Compound  Space group  Case  Functional  Result
Mg2TaO3(BO3)  Cmcm  -  DFT (r2SCAN)  mean atomic volume 10.4 A^3/atom
Mn₂Cl₃  F4̄3m  -  DFT (r2SCAN)  D_calc 2.70 g/cm³; cohesive energy of the solid 3.28 eV atom⁻¹
CsBi2BS5  C2/m  no spin  r²SCAN+rVV10  mean atomic volume 26.0 A^3/atom
CsInSn₂Te₆  P1  -  DFT-PBEsol  D_calc 5.44 g/cm³